First-principles data

- CaMnPdGe₂ (I4̄m2): DFT-r2SCAN bulk modulus B 86 GPa
- MgAu₄Zn₃ (P4/mmm): DFT-r2SCAN bulk modulus B 122 GPa
- zinc sulfide (ZnS) (P3m1): DFT-r2SCAN bulk modulus B 78 GPa; vs experiment: ZnS (sphalerite, F-43m): bulk modulus 77.1 GPa (298 K, adiabatic)
- C₃H₅N₃S (P2₁/c): r2SCAN+rVV10 bulk modulus B 11 GPa